Simulation summary

We ran r²SCAN on HSE06 geometries on Pt on Al's site in α-Al2O3 (R-3c) (charge -2, spin 1/2, about C1 symmetry, nucleus: Al with 6 O at 1.86 to 1.97 Å, 4.59 Å from the atom with the most spin) (remark: this charge is never the stable one; the isotropic part lacks core polarization) and found that its isotropic hyperfine parameter a for ²⁷Al is 7.29 MHz and its ²⁷Al dipolar hyperfine coupling b (A_∥ = a_iso + 2b) is 0.58 MHz.

When a Se_N center in aluminum nitride (charge 0, spin 1/2, about Cs symmetry, nucleus: Al with 4 N at 1.86 to 1.90 Å, 4.96 Å from the atom with the most spin, mean of 2 alike) is calculated with HSE06 hybrid DFT (remark: the isotropic part lacks core polarization), the isotropic hyperfine parameter a for ²⁷Al is 39.7 MHz and the ²⁷Al dipolar hyperfine coupling b (A_∥ = a_iso + 2b) is 1.53 MHz.